compound, case, functional, remark, result
Ir(acac)(CO)2* → Ir(CH3C(O)CC(CH3)O)(CO)2* + H* on Ir(111) with 15.5 preadsorbed Zn atoms per nm², "1.61 nm² cell, acac: acetylacetonate", harmonic transition-state theory on r2SCAN+rVV10//rev-vdW-DF2, "the same calculation in rev-vdW-DF2 missed its lab check on clean surfaces' barriers; may be too fast, as any rise to the separated fragments isn't counted", "log10 k_fwd (s⁻¹) at 200 °C -14.0; log10 k_fwd (s⁻¹) at 300 °C -9.5; log10 k_fwd (s⁻¹) at 400 °C -6.2; log10 γ at 300 °C, γ = reaction probability per gas-surface collision -17.7"
the reaction CuI* → Cu* + I* on Al-terminated θ-CuAl2(001) precovered with 19.2 H per nm², 1.46 nm² cell, harmonic transition-state theory on RPBE//rev-vdW-DF2, "the layer rearranges into a higher form than its reference, and a lower one may exist; no saddle was found on the path", "log10 k_fwd (s⁻¹) at 200 °C 5.3; log10 k_fwd (s⁻¹) at 300 °C 6.7; log10 k_fwd (s⁻¹) at 400 °C 7.7; log10 of the site-normalized backward rate constant in s⁻¹ at unit coverages, 300 °C 8.8; log10 of the reactive sticking probability at 300 °C, assuming no blocking by the layer 0.0"
the reaction Ni(CH2CHCH2)(Cp)* + H* → Ni(CH2CHCH2)* + CpH* on Al-terminated Ni2Al3(10-11), -, harmonic transition-state theory on optB88-vdW//rev-vdW-DF2, "the same calculation in rev-vdW-DF2 missed its lab check on barriers; the path may rise further; only an estimate, as no saddle converged", "log₁₀(k1/s⁻¹), forward step, per site with θ = 1 for each adsorbed reactant, T = 200 °C 7.6; log₁₀(k1/s⁻¹), forward step, per site with θ = 1 for each adsorbed reactant, T = 300 °C 8.3; log₁₀(k1/s⁻¹), forward step, per site with θ = 1 for each adsorbed reactant, T = 400 °C 8.8; log10 of the site-normalized backward rate constant in s⁻¹ at unit coverages, 300 °C -13.3"
surface reaction Mo(CH2CHCHCH2)2_ads → Mo(CH2CHCHCH2)_ads + CH2CHCHCH2_ads over Mo(110), -, harmonic transition-state theory on RPBE//rev-vdW-DF2, "the barrier may be too low, as DFT didn't follow the whole path; the barrier may be far too high, as the path may not begin at the reactant's lowest pose", "log10 k_fwd (s⁻¹) at 200 °C 4.8; log10 k_fwd (s⁻¹) at 300 °C 6.2; log10 k_fwd (s⁻¹) at 400 °C 7.2; log10 of the site-normalized backward rate constant in s⁻¹ at unit coverages, 300 °C 4.8"